DFT results

compound  system  method  result
(2,4-dimethylpentadienyl)(ethylcyclopentadienyl)ruthenium adsorbed on hydroxylated monoclinic ZrO2(-111), with 4.5 bridging OH per nm²  coverage 0.75 per nm², intact  r2SCAN+rVV10  E_def(surface) 0.14 eV; distortion energy of the adsorbate, E_dist,ads 0.05 eV; interaction energy between the deformed adsorbate and the deformed surface -1.21 eV; nonlocal dispersion component of E_ads -0.62 eV
chlorine adatom on GaN(10-10) functionalized with one NH2 group at each top-layer gallium and one hydrogen atom at each top-layer nitrogen  coverage 1.01 per nm²  r2SCAN+rVV10  E_def(surface) 1.64 eV; interaction energy between the deformed adsorbate and the deformed surface -3.28 eV; nonlocal dispersion component of E_ads -0.15 eV; ΔZPE of adsorption 0.02 eV; maximum harmonic frequency of the adsorbate 160 cm^-1